{"formula": "initially bare GaAs(110), after adsorbing 1.5 Cl per nm²", "case": "reaction 1/2 Cl2(g) → Cl(surface), 1.35 nm² cell", "xc": "HSE06//r2SCAN+rVV10", "remark": "r2SCAN+rVV10 missed its lab check on metals", "mean ΔE_rxn from zero up to this coverage [eV]": -1.47}
{"formula": "amorphous SiO2 with 4.1 OH per nm²", "case": "C atom (in C4H11O2Si; bonded to 3 H and O) of the adsorbed product of the step O-Si(nPr)(OMe)2* + H2O → O-Si(nPr)(OH)(OMe)* + MeOH (earlier: Si(nPr)(OMe)3 binds at O-H and loses OMe as MeOH), coverage 0.69 per nm²", "xc": "r2SCAN ΔSCF on r2SCAN+rVV10 geometries", "remark": "its lab check passed, but had no case like this; one small patch, and a learned potential made the glass; the surface is metastable, as it has a lower form; the product may have lower forms", "C 1s BE (vs. E_vac of the adsorbate-free surface, one-point calibration to experiment) [eV]": 292.07}
{"formula": "rutile TiO2 with 1 Ti replaced by Si in a supercell of 8 formula units", "case": "(110) film at +2% biaxial strain, space group C2, the ideal rutile cell's axes a ≤ b", "xc": "r2SCAN+rVV10", "remark": "not checked against measurements; functionals disagree on how polar it is; for one orientation of the dopants; the cell is polar, so this may be a frozen ferroelectric's response; undoped rutile TiO2 comes out much too soft; includes local shifts around the defects", "P_ion (formal charges) [μC/cm²]": 1.4}
{"formula": "electron-impact cracking of SnCl4(PH3) gas to SnCl3(PH3)⁺ + Cl + 2e⁻", "xc": "PBE0-D3(BJ)//ωB97X-D3(BJ)", "remark": "not checked against measurements", "reaction threshold energy from thermochemistry at 0 K [eV]": 10.34}